Simulation summary

compound & case & method & remark & soft-mode frequency (E ∥ a) [cm⁻¹] & soft-mode frequency along the b axis [cm⁻¹] & c-axis soft-mode frequency [cm⁻¹] & soft-mode share of the a-axis lattice permittivity & relative weight of the soft mode in the phonon part of the permittivity (E ∥ b) & fraction of the c-axis ionic permittivity due to the soft mode \\
\hline
KTaO$_{3}$ with the perovskite structure & epitaxial (001) film, in-plane biaxial strain of +1%, orthorhombic Amm2, pseudocubic a ≤ b & DFT (LDA) & the same calculation in r2SCAN+rVV10 missed its lab check; the cell is polar, so this may be a frozen ferroelectric's response; r2SCAN+rVV10 missed a lab check of how strain shifts anatase's soft mode; the soft mode is very sensitive to the pseudopotentials & 70 & 70 & 146 & 0.54 & 0.63 & 0.73 \\
perovskite BaTiO3 with 6 Sn for Ti in 8 formula units & one quasi-random cell, stress-free, space group P4mm, pseudocubic axes a ≤ b ≤ c & DFT-PBEsol & the same calculation in r2SCAN+rVV10 missed its lab check & 124 & 124 & 124 & 0.18 & 0.18 & 0.26 \\
layered perovskite Sr$_{3}$Ti$_{2}$O$_{7}$ (Ruddlesden-Popper) with 1 K in place of Sr and 1 Ta in place of Ti for every 2 formula units & lowest arrangement found, stress-free, space group Amm2, the ideal Ruddlesden-Popper cell's axes a ≤ b & r²SCAN+rVV10 & this method missed its lab check; the cell is polar, so this may be a frozen ferroelectric's response & 112 & 112 & 314 & 0.17 & 0.17 & 0.29 \\
SrTiO$_{3}$ in the perovskite structure with 1 Nb and 1 N substituting for Ti and O, respectively, per 4 f.u. & minimum-energy configuration among those sampled, fully optimized, P1 symmetry, a ≤ b ≤ c in pseudocubic notation & DFT-PBEsol & the same calculation in r2SCAN+rVV10 missed its lab check; functionals disagree on whether it's polar; the cell is polar, so this may be a frozen ferroelectric's response; omits the quantum motion that keeps real SrTiO3 non-polar & 41 & 41 & 144 & 0.42 & 0.40 & 0.28 \\
rutile TiO$_{2}$ with 1 Ti replaced by Sn in a supercell of 8 formula units & stress-free, space group C2/m, the ideal rutile cell's axes a ≤ b & r²SCAN+rVV10 & this method missed its lab check; undoped rutile TiO2 comes out much too soft & 44 & 44 & 86 & 0.50 & 0.50 & 0.57 \\
anatase polymorph of TiO$_{2}$ with 1 Ca and 2 Ta incorporated substitutionally at Ti sites for every 16 formula units & most favorable arrangement found, P1 symmetry, no external stress, a ≤ b in the ideal anatase frame & DFT (LDA) & the same calculation in r2SCAN+rVV10 missed its lab check; the cell is polar, so this may be a frozen ferroelectric's response & 39 & 151 & 306 & 0.25 & 0.12 & 0.10 \\
SrTiO$_{3}$ (perovskite, 4 f.u. cell, 1 Zr in place of Ti) & P1 film in (110) orientation, strained -2% along both in-plane directions, a ≤ b in the pseudocubic basis & DFT-PBEsol & the same calculation in r2SCAN+rVV10 missed its lab check; for one orientation of the dopants; the cell is polar, so this may be a frozen ferroelectric's response; r2SCAN+rVV10 missed a lab check of how strain shifts anatase's soft mode; omits the quantum motion that keeps real SrTiO3 non-polar & 51 & 132 & 78 & 0.10 & 0.15 & 0.75 \\
(001)-oriented SrTiO$_{3}$/BaZrO$_{3}$ perovskite superlattice & 1 and 1 cation planes in turn, stress-free, space group Pc, pseudocubic axes a ≤ b & DFT (LDA) & the same calculation in r2SCAN+rVV10 missed its lab check; the cell is polar, so this may be a frozen ferroelectric's response; omits the quantum motion that keeps real SrTiO3 non-polar & 131 & 131 & 199 & 0.11 & 0.11 & 0.56 \\
r-TiO$_{2}$ (rutile phase) & (101) film strained 50% of the way to the lattice of IrO2, space group P21/c, the ideal rutile cell's axes & DFT-PBEsol & the same calculation in r2SCAN+rVV10 missed its lab check; r2SCAN+rVV10 missed a lab check of how strain shifts anatase's soft mode; undoped rutile TiO2 comes out much too soft & 72 & 106 & 72 & 0.18 & 0.97 & 0.92 \\
anatase TiO$_{2}$ with 5 Ti replaced by Sn in a supercell of 8 formula units & one SQS supercell relaxed to zero stress, P2 symmetry, parent anatase axes, a ≤ b & r²SCAN+rVV10 & this method missed its lab check & 267 & 267 & 312 & 0.18 & 0.18 & 0.20 \\
rutile-based superlattice of TiO$_{2}$ and SiO$_{2}$ layered parallel to the (001) plane & space group C2/m, 5 cation layers alternating with 1, stress-free, rutile prototype axes with b ≥ a & DFT-PBEsol & the same calculation in r2SCAN+rVV10 missed its lab check; undoped rutile TiO2 comes out much too soft & 89 & 89 & 114 & 0.16 & 0.16 & 0.68 \\
rutile TiO$_{2}$ with 1 Ti replaced by Hf in a supercell of 8 formula units & epitaxial (110) film, -2% misfit strain, C2/m phase, ideal rutile frame with a ≤ b & DFT (LDA) & the same calculation in r2SCAN+rVV10 missed its lab check; for one orientation of the dopants; r2SCAN+rVV10 missed a lab check of how strain shifts anatase's soft mode; undoped rutile TiO2 comes out much too soft & 20 & 20 & 210 & 0.33 & 0.33 & 0.23 \\
rutile-type TiO$_{2}$ with 1 substitutional Sr on the Ti sublattice and 1 vacancy on the O sublattice per 16-formula-unit cell & most stable ordering identified (Cm), optimized at zero stress, undistorted rutile axes labeled so that a ≤ b & r²SCAN+rVV10 & this method missed its lab check; the rutile cell is partly reconstructed; the rutile cell can't hold a distortion that may lower it; the cell is polar, so this may be a frozen ferroelectric's response; undoped rutile TiO2 comes out much too soft & 68 & 68 & 67 & 0.20 & 0.20 & 0.42 \\
Ruddlesden-Popper phase Sr$_{2}$TiO$_{4}$ with 1 La-for-Sr and 1 Al-for-Ti substitutions per 4 formula units & lowest arrangement found, stress-free, space group Pmm2, the ideal Ruddlesden-Popper cell's axes a ≤ b & DFT-PBEsol & the same calculation in r2SCAN+rVV10 missed its lab check & 28 & 28 & 221 & 0.28 & 0.28 & 0.36 \\
Zn-substituted anatase TiO$_{2}$ with 2 Zn on the Ti sublattice and 2 vacancies on the O sublattice per 8 f.u. & most favorable arrangement found, P21 symmetry, no external stress, a ≤ b in the ideal anatase frame & r²SCAN+rVV10 & this method missed its lab check; the anatase cell is probably only metastable; the anatase cell is partly reconstructed & 437 & 123 & 239 & 0.17 & 0.27 & 0.10 \\
BaZrO$_{3}$ with the perovskite structure & epitaxial (001) film, 0% in-plane biaxial strain, I4/mcm symmetry, axes a$_{pc}$ ≤ b$_{pc}$ & r²SCAN+rVV10 & this method missed its lab check; its symmetry isn't settled; r2SCAN+rVV10 missed a lab check of how strain shifts anatase's soft mode & 112 & 112 & 114 & 0.53 & 0.52 & 0.51 \\
SrTiO$_{3}$ (perovskite, 4 f.u. cell, 1 Hf in place of Ti) & film orientation: (111), biaxial strain: -2%, SG: P1, axes: pseudocubic, a ≤ b ≤ c & DFT-PBEsol & the same calculation in r2SCAN+rVV10 missed its lab check; for one orientation of the dopants; the cell is polar, so this may be a frozen ferroelectric's response; r2SCAN+rVV10 missed a lab check of how strain shifts anatase's soft mode; omits the quantum motion that keeps real SrTiO3 non-polar & 48 & 48 & 199 & 0.64 & 0.68 & 0.45 \\
DyAlO$_{3}$ with the perovskite structure & equilibrium Pnma lattice, pseudocubic axes a, b, c from shortest to longest & r²SCAN+rVV10 & this method missed its lab check & 211 & 216 & 216 & 0.64 & 0.32 & 0.32 \\
rutile TiO2 with 2 Ga for Ti and 1 O vacancy in 8 formula units & lowest arrangement found, (110) film clamped to the lattice of IrO2, space group P1, the ideal rutile cell's axes a ≤ b & DFT-PBEsol & the same calculation in r2SCAN+rVV10 missed its lab check; for one orientation of the dopants; the cell is polar, so this may be a frozen ferroelectric's response; r2SCAN+rVV10 missed a lab check of how strain shifts anatase's soft mode; undoped rutile TiO2 comes out much too soft & 70 & 70 & 70 & 0.23 & 0.12 & 0.13 \\
8-formula-unit anatase TiO$_{2}$ cell containing 1 substitutional Sc_Ti and 1 interstitial Li_i & most favorable arrangement found, P1 symmetry, no external stress, a ≤ b in the ideal anatase frame & DFT-PBEsol & the same calculation in r2SCAN+rVV10 missed its lab check; functionals give different space groups; the cell is polar, so this may be a frozen ferroelectric's response & 125 & 61 & 311 & 0.25 & 0.21 & 0.31 \\
Ruddlesden-Popper phase Ca$_{3}$Ti$_{2}$O$_{7}$ & SG Cmc21, stress = 0, ideal RP axes a ≤ b & DFT-PBEsol & the same calculation in r2SCAN+rVV10 missed its lab check; the cell is polar, so this may be a frozen ferroelectric's response & 128 & 128 & 212 & 0.37 & 0.37 & 0.29 \\
8-formula-unit anatase TiO$_{2}$ cell containing 2 substitutional Al_Ti and 2 interstitial H_i & most favorable arrangement found, P21 symmetry, no external stress, a ≤ b in the ideal anatase frame & DFT-PBEsol & the same calculation in r2SCAN+rVV10 missed its lab check & 257 & 257 & 311 & 0.16 & 0.16 & 0.30 \\
Ruddlesden-Popper Sr$_{3}$Ti$_{2}$O$_{7}$ with Sr-site Pb substitution (x = 1/2 per formula unit) & stress-free, space group P1, the ideal Ruddlesden-Popper cell's axes a ≤ b & r²SCAN+rVV10 & this method missed its lab check; the cell is polar, so this may be a frozen ferroelectric's response & 63 & 112 & 184 & 0.11 & 0.28 & 0.26 \\
rutile TiO2 with 1 Dy for Ti and 1 interstitial H in 8 formula units & lowest arrangement found, stress-free, space group P1, the ideal rutile cell's axes a ≤ b & DFT (LDA) & the same calculation in r2SCAN+rVV10 missed its lab check; undoped rutile TiO2 comes out much too soft & 196 & 183 & 108 & 0.41 & 0.21 & 0.30 \\